{"compound": "gaseous Ir(EtCp)⁻", "system": "quartet, anion of: (ethylcyclopentadienyl)iridium", "method": "ωB97X-D3(BJ)", "distance from the Ir centre to the nearest ligand C atom [angstrom]": 2.245, "longest Ir–C distance from the central atom to a ligand [angstrom]": 2.266}
{"compound": "gaseous Ir(EtCp)(CO)2⁻", "system": "doublet, anion of: dicarbonyl(ethylcyclopentadienyl)iridium", "method": "ωB97X-D3(BJ)", "distance from the Ir centre to the nearest ligand C atom [angstrom]": 1.817, "longest Ir–C distance from the central atom to a ligand [angstrom]": 2.512, "angle subtended at Ir by two C atoms [degrees]": 98, "smallest C-Ir-EtCp angle [degrees]": 128, "largest C-Ir-EtCp angle [degrees]": 135}
{"compound": "gaseous IrCp(PMe3)⁻", "system": "doublet, anion of: (cyclopentadienyl)(trimethylphosphine)iridium", "method": "ωB97X-D3(BJ)", "distance from the Ir centre to the nearest ligand C atom [angstrom]": 2.270, "longest Ir–C distance from the central atom to a ligand [angstrom]": 2.330, "Ir–P interatomic distance [angstrom]": 2.134, "Cp–Ir–P bond angle [degrees]": 151}
{"compound": "gaseous IrCp(PMe3)", "system": "name: (cyclopentadienyl)(trimethylphosphine)iridium", "method": "ωB97X-D3(BJ)", "distance from the Ir centre to the nearest ligand C atom [angstrom]": 2.238, "longest Ir–C distance from the central atom to a ligand [angstrom]": 2.279, "Ir–P interatomic distance [angstrom]": 2.225, "Cp–Ir–P bond angle [degrees]": 139}
{"compound": "gaseous Ir(MeCp)(C2H4)2", "system": "name: bis(ethylene)(methylcyclopentadienyl)iridium", "method": "ωB97X-D3(BJ)", "distance from the Ir centre to the nearest ligand C atom [angstrom]": 2.102, "longest Ir–C distance from the central atom to a ligand [angstrom]": 2.270, "C2H4-Ir-C2H4 angle [degrees]": 95, "smallest C2H4-Ir-MeCp angle [degrees]": 132, "largest C2H4-Ir-MeCp angle [degrees]": 133}
{"compound": "gaseous Ir(MeCp)(cod)⁻", "system": "doublet, anion of: (1,5-cyclooctadiene)(methylcyclopentadienyl)iridium", "method": "ωB97X-D3(BJ)", "remark": "the ion is at best metastable", "distance from the Ir centre to the nearest ligand C atom [angstrom]": 2.094, "longest Ir–C distance from the central atom to a ligand [angstrom]": 2.848, "MeCp-Ir-cod angle [degrees]": 176}
{"compound": "gaseous Ir(EtCp)2⁺", "system": "singlet, cation of: bis(ethylcyclopentadienyl)iridium", "method": "ωB97X-D3(BJ)", "distance from the Ir centre to the nearest ligand C atom [angstrom]": 2.172, "longest Ir–C distance from the central atom to a ligand [angstrom]": 2.190, "EtCp-Ir-EtCp angle [degrees]": 180}
{"compound": "gaseous Ir(MeCp)(CO)⁺", "system": "doublet, cation of: carbonyl(methylcyclopentadienyl)iridium", "method": "ωB97X-D3(BJ)", "distance from the Ir centre to the nearest ligand C atom [angstrom]": 1.923, "longest Ir–C distance from the central atom to a ligand [angstrom]": 2.248, "C-Ir-MeCp angle [degrees]": 133}
{"compound": "gaseous IrCp(PH3)⁻", "system": "doublet, anion of: (cyclopentadienyl)(phosphine)iridium", "method": "ωB97X-D3(BJ)", "distance from the Ir centre to the nearest ligand C atom [angstrom]": 2.284, "longest Ir–C distance from the central atom to a ligand [angstrom]": 2.325, "Ir–P interatomic distance [angstrom]": 2.131, "Cp–Ir–P bond angle [degrees]": 154}
{"compound": "gaseous Ir(MeCp)(chd)", "system": "chd: 1,3-cyclohexadiene", "method": "PBE0-D3(BJ)", "shortest centre–ligand Ir–C bond length [angstrom]": 2.104, "longest Ir-C bond length, centre to ligand [angstrom]": 2.252, "q_IAO of the central Ir [e]": 0.76, "Bader charge of the central Ir atom [e]": 0.54}
{"compound": "gaseous IrCp(CO)(PMe3)⁺", "system": "doublet, cation of: carbonyl(cyclopentadienyl)(trimethylphosphine)iridium", "method": "ωB97X-D3(BJ)", "distance from the Ir centre to the nearest ligand C atom [angstrom]": 1.891, "longest Ir–C distance from the central atom to a ligand [angstrom]": 2.261, "Ir–P interatomic distance [angstrom]": 2.295, "C–Ir–Cp(centroid) angle [degrees]": 133, "∠C–Ir–P [degrees]": 93, "Cp–Ir–P bond angle [degrees]": 131}
{"compound": "gaseous Ir(C5Me5)(cod)", "system": "cod: 1,5-cyclooctadiene", "method": "PBE0-D3(BJ)", "shortest centre–ligand Ir–C bond length [angstrom]": 2.091, "longest Ir-C bond length, centre to ligand [angstrom]": 2.261, "q_IAO of the central Ir [e]": 0.83, "Bader charge of the central Ir atom [e]": 0.56}
{"compound": "gaseous Ir(MeCp)(C2H4)", "system": "name: (ethylene)(methylcyclopentadienyl)iridium", "method": "ωB97X-D3(BJ)", "distance from the Ir centre to the nearest ligand C atom [angstrom]": 2.062, "longest Ir–C distance from the central atom to a ligand [angstrom]": 2.248, "C2H4-Ir-MeCp angle [degrees]": 155}
{"compound": "gaseous Ir(MeCp)(chd)⁻", "system": "doublet, rearranged, anion of: (1,3-cyclohexadiene)(methylcyclopentadienyl)iridium", "method": "ωB97X-D3(BJ)", "remark": "the ion is at best metastable", "minimum Ir-C distance [angstrom]": 2.064}
{"compound": "gaseous Ir(cod)⁺", "system": "singlet, cation of: (1,5-cyclooctadiene)iridium", "method": "ωB97X-D3(BJ)", "distance from the Ir centre to the nearest ligand C atom [angstrom]": 2.044, "longest Ir–C distance from the central atom to a ligand [angstrom]": 2.060}
{"compound": "gaseous IrCp(CO)(SMe2)⁺", "system": "doublet, cation of: carbonyl(cyclopentadienyl)(dimethyl sulfide)iridium", "method": "ωB97X-D3(BJ)", "distance from the Ir centre to the nearest ligand C atom [angstrom]": 1.898, "longest Ir–C distance from the central atom to a ligand [angstrom]": 2.247, "Ir–S interatomic distance [angstrom]": 2.316, "C–Ir–Cp(centroid) angle [degrees]": 131, "∠C–Ir–S [degrees]": 95, "Cp–Ir–S bond angle [degrees]": 134}
{"compound": "gaseous IrCp(C2Me2)(CO)", "system": "C2Me2: 2-butyne", "method": "PBE0-D3(BJ)", "shortest centre–ligand Ir–C bond length [angstrom]": 1.809, "longest Ir-C bond length, centre to ligand [angstrom]": 2.305, "q_IAO of the central Ir [e]": 0.75, "Bader charge of the central Ir atom [e]": 0.57}
{"compound": "gaseous Ir(MeCp)(CO)", "system": "name: carbonyl(methylcyclopentadienyl)iridium", "method": "ωB97X-D3(BJ)", "remark": "a ground state's spin is unsure", "distance from the Ir centre to the nearest ligand C atom [angstrom]": 1.864, "longest Ir–C distance from the central atom to a ligand [angstrom]": 2.267, "C-Ir-MeCp angle [degrees]": 140}
{"compound": "gaseous IrCp(NH3)⁺", "system": "doublet, cation of: ammine(cyclopentadienyl)iridium", "method": "ωB97X-D3(BJ)", "distance from the Ir centre to the nearest ligand C atom [angstrom]": 2.090, "longest Ir–C distance from the central atom to a ligand [angstrom]": 2.234, "Ir–N interatomic distance [angstrom]": 2.135, "Cp–Ir–N bond angle [degrees]": 143}
{"compound": "gaseous IrCp(SMe2)⁺", "system": "doublet, cation of: (cyclopentadienyl)(dimethyl sulfide)iridium", "method": "ωB97X-D3(BJ)", "distance from the Ir centre to the nearest ligand C atom [angstrom]": 2.082, "longest Ir–C distance from the central atom to a ligand [angstrom]": 2.248, "Ir–S interatomic distance [angstrom]": 2.286, "Cp–Ir–S bond angle [degrees]": 144}
{"compound": "gaseous IrCp(CO)(NMe3)⁻", "system": "doublet, in loosely held pieces, anion of: carbonyl(cyclopentadienyl)(trimethylamine)iridium", "method": "ωB97X-D3(BJ)", "minimum Ir-C distance [angstrom]": 1.803, "Ir–N interatomic distance [angstrom]": 4.248}
{"compound": "gaseous IrCp(cod)⁺", "system": "doublet, cation of: (1,5-cyclooctadiene)(cyclopentadienyl)iridium", "method": "ωB97X-D3(BJ)", "distance from the Ir centre to the nearest ligand C atom [angstrom]": 2.168, "longest Ir–C distance from the central atom to a ligand [angstrom]": 2.241, "Cp-Ir-cod angle [degrees]": 163}
{"compound": "gaseous IrMe(CO)2⁻", "system": "doublet, anion of: dicarbonyl(methyl)iridium", "method": "ωB97X-D3(BJ)", "distance from the Ir centre to the nearest ligand C atom [angstrom]": 1.824, "longest Ir–C distance from the central atom to a ligand [angstrom]": 2.148, "smallest C–Ir–C valence angle [degrees]": 98, "maximum C-Ir-C angle [degrees]": 161}
{"compound": "gaseous IrCp(CNMe)⁻", "system": "doublet, anion of: (cyclopentadienyl)(methyl isocyanide)iridium", "method": "ωB97X-D3(BJ)", "distance from the Ir centre to the nearest ligand C atom [angstrom]": 1.806, "longest Ir–C distance from the central atom to a ligand [angstrom]": 2.305, "C–Ir–Cp(centroid) angle [degrees]": 156}